First-principles data

Tl2CaCoF6 (space group R-3m) was studied in r²SCAN+U, where its E_form equals -2.75 eV per atom.

V2WRu5 (space group Pbam) was studied in r2SCAN meta-GGA, where its CIELAB lightness L* equals 85, its color coordinate a* equals 0.00, its b* value equals 0.00 and its CIELAB chroma C* equals 0.00.

AcRhPbO (space group P4/nmm) was studied in r2SCAN meta-GGA, where its atomic volume equals 22.3 A^3/atom.

Within r2SCAN meta-GGA, YCu4Au8 (space group I4/mmm) is found to have an average interband contribution to Im(ε) in the 800–2500 nm range of 58.